Calculated properties

V_O–H complex near the Si(001)/HfO2 interface, interface 1 (upper Si(001) against HfO2) + 6.5 Å into a-HfO2 by DFT-HSE06 (remark: one site in one model; a lower structure may be missing; not checked against measurements) → passivation reaction energy (negative if exothermic) exchanging atoms with H2 molecules (Fermi level at mid-gap of Si) -1.11 eV